Computed values

## hydroxylated α-Al2O3 (0001) facet with bridge-bonded OH at a surface concentration of 15.3/nm², Cl atom (in Cl2Ti; bonded to Ti; one of 2 alike) of the adsorbed product of the step O-H* + O-TiCl3* → (O)2TiCl2* + HCl (earlier: TiCl4 binds at O-H and loses Cl as HCl), coverage 0.73 × 10¹⁴ cm⁻²
r2SCAN ΔSCF on r2SCAN+rVV10 geometries results
remark: its lab check passed, but had no case like this; the product may have lower forms
Cl 2p3/2 binding energy (referenced to the vacuum level of the adsorbate-free surface, calibrated to one measured line): 202.34 eV

## hydroxylated MgO(111) surface with 13.1 bridging OH groups per nm², Cl atom (bonded to Al; accepting an H bond from O; one of 3 alike) of intact adsorbed AlCl3, coverage 1.09 × 10¹⁴ cm⁻²
HSE06 ΔSCF on r2SCAN+rVV10 geometries results
remark: its lab check passed, but had no case like this
Cl 2p3/2 binding energy (referenced to the vacuum level of the adsorbate-free surface, calibrated to one measured line): 200.42 eV

## Si-terminated bare CoSi2(111) surface (outermost trilayer Si-Co-Si), Cl atom (bonded to Ti; Cl-Ti 2.24 Å) of intact adsorbed TiCl4, coverage 0.91 × 10¹⁴ cm⁻²
RPBE ΔSCF on r2SCAN+rVV10 geometries results
remark: its lab check passed, but had no case like this; at best metastable, as a reacted form is lower
binding energy Eb of the chlorine 2p3/2 level with respect to the Fermi energy after calibration to one experimental line: 197.91 eV

## Ir(111) (clean surface), Cl atom (bonded to Al, and to Ir of the surface) of intact adsorbed AlMeCl2, coverage 0.98 × 10¹⁴ cm⁻²
PBEsol ΔSCF on r2SCAN+rVV10 geometries results
remark: its lab check passed, but had no case like this
binding energy Eb of the chlorine 2p3/2 level with respect to the Fermi energy after calibration to one experimental line: 198.57 eV

## amorphous InGaZnO4 with 6.9 OH per nm², Cl atom (in Cl3Ti; bonded to Ti, and to Ga of the surface) of the adsorbed product of the step O-H* + TiCl4 → O-TiCl3* + HCl, coverage 0.86 per nm²
PBEsol ΔSCF on r2SCAN+rVV10 geometries results
remark: its lab check passed, but had no case like this; one small patch, and a learned potential made the glass; the surface is metastable, as it has a lower form; the product may have lower forms
Cl 2p3/2 binding energy (referenced to the vacuum level of the adsorbate-free surface, calibrated to one measured line): 204.06 eV

## β-Si3N4(0001) (6.0 NH2/nm², 6.0 NH/nm²), Cl atom (in Cl2H3HfN2; bonded to Hf; accepting an H bond from N; one of 2 alike) of the adsorbed product of the step N-HfCl3* + N2H4 → N-HfCl2(NHNH2)* + HCl (earlier: HfCl4 binds at N-H and loses Cl as HCl), coverage 0.67 × 10¹⁴ cm⁻²
HSE06 ΔSCF on r2SCAN+rVV10 geometries results
remark: its lab check passed, but had no case like this; the product may have lower forms
Cl 2p3/2 binding energy (referenced to the vacuum level of the adsorbate-free surface, calibrated to one measured line): 202.02 eV

## silicon (100) surface in the 2×1 reconstruction with one fluorine atom bonded to each dimer atom, Cl atom (bonded to Si of the surface) of reacted AlCl3 (split into AlCl2F (with F from the slab, on F) and Cl (on Si)), coverage 0.85 × 10¹⁴ cm⁻²
HSE06 ΔSCF on r2SCAN+rVV10 geometries results
remark: its lab check passed, but had no case like this; other products may be lower
Cl 2p3/2 binding energy (referenced to the vacuum level of the adsorbate-free surface, calibrated to one measured line): 205.45 eV

## Cu(111) (clean surface), Cl atom (bonded to 3 Cu of the surface) of the adsorbed product of the step HfCl4 → HfCl3* + Cl*, coverage 1.14 × 10¹⁴ cm⁻²
RPBE ΔSCF on r2SCAN+rVV10 geometries results
remark: its lab check passed, but had no case like this; the product may have lower forms
binding energy Eb of the chlorine 2p3/2 level with respect to the Fermi energy after calibration to one experimental line: 198.37 eV

## bare Mo(110), Cl atom (in Cl3W; bonded to W, and to 2 Mo of the surface; Cl-W 2.68 Å, Cl-surface Mo 2.60 to 2.68 Å) of the adsorbed product of the step WCl4* → WCl3* + Cl* (earlier: WCl5 dissociates at its bond to Cl), coverage 0.89 per nm²
RPBE ΔSCF on r2SCAN+rVV10 geometries results
remark: its lab check passed, but had no case like this; the product may have lower forms
binding energy Eb of the chlorine 2p3/2 level with respect to the Fermi energy after calibration to one experimental line: 198.90 eV

## clean NiSi(010) (Pnma setting, b the shortest axis), Cl atom (bonded to Zr, and to 2 Ni of the surface) of intact adsorbed ZrCl4, coverage 0.89 × 10¹⁴ cm⁻²
r2SCAN ΔSCF on r2SCAN+rVV10 geometries results
remark: its lab check passed, but had no case like this; the thin slab distorts; the surface is metastable, as it has a lower form; a bond of the surface opens
binding energy Eb of the chlorine 2p3/2 level with respect to the Fermi energy after calibration to one experimental line: 199.20 eV

## hydroxylated (001) face of monoclinic-phase HfO2 bearing 7.6 bridging OH groups per square nanometer, Cl atom (in Cl3Hf; bonded to Hf; one of 2 alike) of the adsorbed product of the step O-H* + HfCl4 → O-HfCl3* + HCl, coverage 0.95 × 10¹⁴ cm⁻²
r2SCAN ΔSCF on r2SCAN+rVV10 geometries results
remark: its lab check passed, but had no case like this; the product may have lower forms
Cl 2p3/2 binding energy (referenced to the vacuum level of the adsorbate-free surface, calibrated to one measured line): 203.35 eV

## pristine NiAl(110), Cl atom (in Cl3MoO; bonded to Mo, and to Al of the surface; Cl-Mo 2.52 Å, Cl-surface Al 2.44 Å) of reacted MoOCl4 (split into Cl3MoO (on Al and Ni) and Cl (on Al and Ni)), coverage 1.08 × 10¹⁴ cm⁻²
RPBE ΔSCF on r2SCAN+rVV10 geometries results
remark: its lab check passed, but had no case like this; other products may be lower
binding energy Eb of the chlorine 2p3/2 level with respect to the Fermi energy after calibration to one experimental line: 198.55 eV